First-principles data

Compound & Space group & Case & Theory & Remark & Result \\
\hline
Ga$_2$CuIr$_2$MnTi$_2$ & #115 & - & MACE-MPA-0 (machine-learned potential) & - & G$_{VRH}$ 61.17 GPa; Hill-averaged Young's modulus 163.8 GPa; elastic constant C$_{11}$ 281.6 GPa; elastic constant C$_{12}$ 70.31 GPa; elastic constant C$_{13}$ 154.4 GPa; elastic constant C$_{33}$ 208.3 GPa \\
InAl3PSb3 & R3m & - & DFT-PBEsol & without LO-TO splitting & highest phonon wavenumber at q = 0 (without LO–TO splitting) 358 1/cm \\
ordered Zn$_{0.5}$Cd$_{0.5}$S$_{0.25}$Se$_{0.5}$Te$_{0.25}$ & #38 & - & DFT-PBEsol & - & theoretical direct band gap 0.332 eV \\
Ta2NbSn2 & P4/mbm & - & DFT-PBEsol & - & lowest zone-center optical phonon frequency (negative if imaginary) 34.06 1/cm \\
ordered In$_{0.5}$Ga$_{0.5}$S$_{0.5}$Te$_{0.5}$ & #6 & - & TASK & - & harmonic mean of the directional hole effective masses 0.715 m₀ \\
Ag3Sb & Pmmn & +2.25% biaxial strain in the (010) plane & MS0 & - & N(E) within ~0.2 eV of E$_F$ 0.209 states/eV per atom; strain energy 7.153 meV/atom; mean biaxial stress (tension positive) 2.773 GPa \\
ZnSb$_2$ & #33 & - & r2SCAN+rVV10 & doubtful: it includes the strain energy of another functional's geometry & ΔE$_f$ 0.0 eV per atom \\
Cr$_2$FeS$_4$ & #12 & at 3 GPa & PBEsol+DMFT & - & largest paramagnetic-state d-shell local moment at long times 0.695 μ_B; largest instantaneous d-shell magnetic moment 2.084 μ_B; quasiparticle mass enhancement 1.724 \\